Calculated properties

An O atom (bonded to 4 In; 3.86 Å from the defect) at an O vacancy holding two H (charge 0; as two H on metals; the missing O was bonded to 4 In; nearest metals In at 1.8 Å, In at 2.4 Å, In at 2.5 Å, In at 3.1 Å and In at 3.7 Å) in In2O3 in the amorphous phase was studied in HSE06 on r2SCAN geometries (remark: such values missed their lab check; a learned potential made the glass), where its ¹⁷O QCC (C_Q) equals -1.43 MHz.
Within optB88-vdW//r2SCAN+rVV10, the reaction SiHCl3 → SiHCl2* + Cl* on clean p(2×2)-reconstructed Si0.5Ge0.5(100) surface with asymmetric dimers (1.22 nm² periodic slab model) (remark: not checked against measurements; one random arrangement of the alloy) is found to have a ΔE_rxn (separated reactants → adsorbed products) of -1.95 eV.